Computed values

The point defect Sb$_\text{Ge}$ in KGeH$_{3}$ (potassium germyl) (Pm) (substitution level 1/6) was studied in WC, where its net spin magnetic moment per cell equals 1 μB and its highest spin moment of any atom equals 0.394 μB.
Within MACE-MPA-0 (machine-learned potential), the point defect Sc$_\text{Hf}$ in intermetallic HfPtGa (P-62c) (substitution level 1/12) is found to have an energy of substitution of -0.34 eV.